- paratellurite (tellurium dioxide), substitutional Cl impurity at the O site: r2SCAN with HSE06 band edges (remark: the host's gap may be too narrow; the carriers probably lie mostly on the host's atoms; this method missed its lab check) (1-/1+) defect level above the top of the valence band 3.02 eV, (1-/1+) defect level below the bottom of the conduction band 1.15 eV
- tetragonal (P42/nmc) ZrO2 doped with Mo on 12.5% of the cation sites and charge-compensating vacancies on 6.25% of the cation sites, zero stress, one Zr26Mo4O64 special quasirandom structure (SQS): r2SCAN+rVV10 (remark: the tetragonal cell is distorted, and is tetragonal only on average) effective coordination number of Mo 4.6, mean bond length at Mo sites 1.838 angstrom, effective coordination number of Zr 6.6, mean bond length at Zr sites 2.147 angstrom, effective coordination number of O 2.8, mean bond length at O sites 2.072 angstrom
- TiO2 with a rutile-type crystal structure, (111) film at 50% of the full misfit strain on RuO2, space group C2/m, ideal rutile axes with a ≤ b, single domain, T = 0 K, constant strain: DFT-PBEsol (remark: the same calculation in r2SCAN+rVV10 missed its lab check; undoped rutile TiO2 comes out much too soft) lowest principal static k-value 136, middle principal value of the diagonalised static permittivity tensor 211, largest eigenvalue of the static dielectric tensor 550
- alpha-quartz germanium dioxide, missing Ge atom, net charge 0 e: DFT-r2SCAN q_Bader(O) for one atom 4.0 Å from the defect center -1.24 e, q_Bader(O) for one atom 4.1 Å from the defect center -1.26 e, q_Bader(O) for one atom 5.7 Å from the defect center -1.26 e
- B2 LaMg (Pm-3m, #221): r2SCAN + Boltzmann transport with electron-phonon scattering (remark: this method missed its lab check; the phonons aren't converged) intrinsic (phonon-limited) resistivity ρ at 295 K 60.1 μΩ·cm, EMFP at 295 K (ρλ product / phonon-limited resistivity) 2.66 nm
- O interstitial in amorphous In-Ga-Zn-O (In:Ga:Zn = 2:1:1), at a site where it rests at charge 0 as a peroxide ion, with O bonded to Ga at 1.87 Å, In at 2.22 Å, and O bonded to Zn at 2.12 Å, In at 2.13 Å, In at 2.50 Å, Fermi level at the conduction band minimum, against ½O2: HISS (remark: a learned potential made the glass; not checked against measurements, and a related check on crystals missed; a single hole may be bound too weakly; one site in one model; includes a lasting rearrangement of the glass) energy required to form the defect in charge state -1 0.11 eV
- the aqueous equilibrium [B(OH)3] + HF ⇌ [BF(OH)2] + H2O: r2SCAN-D4/SMD//B3LYP-D4 with no outer waters (remark: not checked against measurements, and ωB97M-V/SMD's mean absolute error on binding constants is 8.1 log units) log10 equilibrium constant (25 °C) 2.9
- CH2CHCCH2_ads on ruthenium (10-15): RPBE//rev-vdW-DF2 (remark: the same calculation in rev-vdW-DF2 missed its lab check) ΔEf [CH4(g)/H2(g) reference] 4.11 eV
- GaEt3 adsorbed on Si(100)-(2×1), with one Cl on each dimer atom, coverage 0.85 × 10¹⁴ cm⁻², molecular state: r2SCAN+rVV10 (remark: at best metastable, as a reacted form is lower in r2SCAN+rVV10) shortest adsorbate-surface Ga(ads)···Cl(surf) contact (non-bonded) 3.01 angstrom, largest Ga-C bond length change upon adsorption 0.010 angstrom
- Ge(110), with one H on each top Ge atom, etch step (*Ge)(*GeH)2GeH + HBr(g) → (*Ge)(*GeH)GeHBr + *GeH2 (HBr breaking the Ge-Ge chain bond), 1.36 nm² cell: HSE06-D3(BJ)//r2SCAN+rVV10 with a ωB97M-V cluster correction (remark: not checked against measurements) binding energy of the reactant to the surface (negative if bound) -0.16 eV, ΔE (separated reactants → product) 0.18 eV
- α-titanium aluminum carbide 312: r2SCAN with spin–orbit coupling (remark: not checked against measurements) ballistic conductance per unit area across the (0001) plane 0.168 ×10¹⁵ S/m², ballistic conductance per unit area across the (10-10) plane 0.450 ×10¹⁵ S/m², ballistic conductance per unit area across the (11-20) plane 0.436 ×10¹⁵ S/m², ballistic conductance per unit area across the (10-11) plane 0.447 ×10¹⁵ S/m², mean ballistic G/A, averaged over all planes 0.372 ×10¹⁵ S/m²
- gas-phase dissociative ionization e⁻ + AlMe → Al⁺ + CH3 + 2 e⁻: ωB97M-V//ωB97X-D3(BJ) (remark: not checked against measurements) thermodynamic threshold energy at 0 K 8.78 eV